First-principles data

- intermetallic La<sub>2</sub>Au<sub>7</sub>Al<sub>3</sub> [P2/m], Ga dopant on an Al site (GaAl) (next to 2 Al and 6 Au), substitution level 1/6: r²SCAN a-axis lattice constant 5.802 Å, lattice parameter b 4.487 Å, lattice constant c 9.321 Å, mean dopant-site bond length (CN = 8) 2.797 Å, volume change per atom 0.102 %
- Cd<sub>3</sub>ZnS<sub>4</sub> (cadmium zinc sulfide) [R3m], (11-20) face, film 8.1 angstroms in thickness: r²SCAN electron affinity χ 4.05 eV
- Zr<sub>3</sub>VIn<sub>2</sub>C<sub>2</sub> (zirconium vanadium indium carbide) [P3m1], P dopant on a C site (P<sub>C</sub>) (next to 3 V and 3 Zr), substitution level 1/8: AM05 average DOS within approximately ±0.4 eV of the Fermi level 0.493 states/eV per atom, spin polarization near the Fermi level 0.00 %, net magnetic moment of the simulation cell (spin only) 1.574 μ_B, maximum spin magnetic moment on a single atom 0.923 μ_B
- Pb<sub>5</sub>S<sub>2</sub>Se<sub>3</sub> [C2/m], neutral Pb monovacancy (VPb) (next to 3 S and 3 Se), 30-atom simulation cell, with respect to the elemental phases: HSE06 (remark: doubtful: it includes the strain energy of another functional's geometry) defect formation energy 2.59 eV
- Sn<sub>3</sub>Si<sub>4</sub>Ge<sub>7</sub> [R3], neutral Si monovacancy (VSi) (site 1 of 2), 28-atom host supercell: BLYP maximum spin magnetic moment on a single atom 0.000 μ_B
- Fe<sub>2</sub>Zr<sub>3</sub>Si<sub>4</sub> (iron zirconium silicide), (010) thin film, ca. 8 Å thick, in the ordered crystal's own setting, outermost Fe sites occupied by Mn: HISS computed energy gap 0.00 eV
- Hf<sub>5</sub>Si<sub>3</sub> (hafnium silicide) [P-31m], Ba dopant on a Hf site (BaHf) (15-fold site), substitution level 1/30: PBEsol average DOS within approximately ±0.4 eV of the Fermi level 0.523 states/eV per atom
- W3ReS2Se6 [Pm], neutral tungsten vacancy (site 1 of 3), 24-atom simulation cell: optB88-vdW average DOS within approximately ±0.4 eV of the Fermi level 0.470 states/eV per atom
- η-carbide-type Ti<sub>3</sub>Cu<sub>3</sub>O, In dopant on a Cu site (InCu) (12-fold site), substitution level 1/12: HSE06 (remark: doubtful: the average over energy may be far from the value at the Fermi level itself, and can even change the other way) average DOS within approximately ±0.4 eV of the Fermi level 0.583 states/eV per atom
- Ni [Fm-3m], neutral H interstitial, 27-atom cell: WC average DOS within approximately ±0.4 eV of the Fermi level 1.477 states/eV per atom, spin polarization near the Fermi level -62.82 %, net magnetic moment of the simulation cell (spin only) 15.8 μ_B, maximum spin magnetic moment on a single atom 0.647 μ_B
- Ba<sub>4</sub>GeBr<sub>4</sub> [C2/m]: PET-MAD-S 1.6 (machine-learned potential) enthalpy of formation -2.03 eV/atom
- Ta<sub>3</sub>TiC<sub>3</sub>Si [Cm], (010) face, film 7.6 angstroms in thickness: HSE06 workfunction 3.65 eV
- Pb<sub>2</sub>Ti<sub>3</sub>O<sub>8</sub> (lead titanium oxide) [P-1], Ga dopant on a Pb site (GaPb), substitution level 1/4: M06-SX computed energy separation between the highest filled and lowest empty states 1.952 eV, net magnetic moment of the simulation cell (spin only) 1 μ_B, maximum spin magnetic moment on a single atom 0.814 μ_B
- intermetallic ScCu<sub>8</sub>Sn<sub>3</sub> [P3m1], neutral Cu monovacancy (VCu) (site 4 of 4), 36-atom simulation cell, with respect to the elemental phases: PBEsol defect formation energy 0.81 eV
- intermetallic Hf<sub>3</sub>Pd<sub>5</sub> [P4/mmm]: MACE-MPA-0 (machine-learned potential) (remark: without LO-TO splitting) highest phonon wavenumber at q = 0 (without LO–TO splitting) 176 cm⁻¹
- VSnO<sub>4</sub> (vanadium tin oxide) [I4<sub>1</sub>md], (110) face, film 4.6 angstroms in thickness: r²SCAN (remark: doubtful) workfunction 5.62 eV
- TiNbZnSn [Pmmm], neutral Nb vacancy, 32-atom cell: HSE12s average DOS within approximately ±0.4 eV of the Fermi level 0.400 states/eV per atom
- intermetallic PtPd<sub>2</sub>Au [C2/m]: r²SCAN average DOS within approximately ±0.2 eV of the Fermi level 1.363 states/eV per atom, average Fermi velocity 3.065 10⁵ m/s
- Hf2PtAl2 [P4/mbm], neutral Al vacancy, 40-atom cell: r²SCAN average DOS within approximately ±0.4 eV of the Fermi level 0.439 states/eV per atom
- intermetallic La<sub>3</sub>Cu [P4/mmm], (110) face, film 7.7 angstroms in thickness: r2SCAN+SOC (remark: doubtful) average DOS within approximately ±0.2 eV of the Fermi level 1.381 states/eV per atom
- CsVMo2O8, (10-10) film, about 15 Å thick, with W for the outermost Mo: PBEsol (remark: doubtful) net magnetization 0.15 Bohr magnetons per atom
- Cu<sub>3</sub>Ga<sub>3</sub>Se<sub>2</sub>Te<sub>4</sub> [C2], Ni dopant on a Cu site (NiCu) (site 1 of 3), substitution level 1/6: r2SCAN+rVV10 net magnetic moment of the simulation cell (spin only) 1 μ_B, maximum spin magnetic moment on a single atom 0.840 μ_B
- VOF<sub>2</sub> (vanadyl difluoride) [P2<sub>1</sub>/c], N dopant on an O site (N<sub>O</sub>), substitution level 1/8: PBEsol+U computed energy separation between the highest filled and lowest empty states 1.620 eV
- Cu<sub>2</sub>PSe<sub>4</sub> [I-42m]: PBEsol+D3(BJ) average DOS within approximately ±0.4 eV of the Fermi level 0.647 states/eV per atom